Calculated properties

We ran optB88-vdW on Al4CdAs2P2S [Pm] ((001) in-plane biaxial strain of +1.5%) and found that its calculated band gap is 1.56 eV.
When SrMoNO2 [P4/mmm] is calculated with HSE06, the calculated band gap is 0.00 eV.
We ran evGW0@r2SCAN on BaBiSe2F [P4/nmm] (+1.5% uniaxial strain along [110], other dimensions held) and found that its calculated band gap is 0.77 eV.
We ran HSE06 on UBC (uranium boron carbide) [Cmcm] ((001) in-plane biaxial strain of +2.4%) and found that its calculated band gap is 0.00 eV.